crystal; system; theory; remark; result
the reaction Mo(NH3)I4* → Mo(NH2)(HI)I3* on Mo/N-terminated β-Mo2N(001); -; harmonic transition-state theory on optB88-vdW//rev-vdW-DF2; "the same calculation in rev-vdW-DF2 missed its lab check on barriers; the program warned about an electronic state; close to its periodic image, so may depend on the cell's size; only an estimate, as no saddle converged; a reactant or product has no intact minimum"; log10 of the reverse rate constant in s⁻¹ at 300 °C -2.9
water-solvated [Ba(HPO4)(H2O)7] complex; "square antiprismatic, singlet, ligand bound by 1 phosphoryl O, protonated at phosphoryl O; ligand, in any protonation state: phosphate"; ωB97M-V/SMD//B3LYP-D4 with 12 explicit outer waters; -; total IAO charge of the explicit outer hydration shell 0.00 e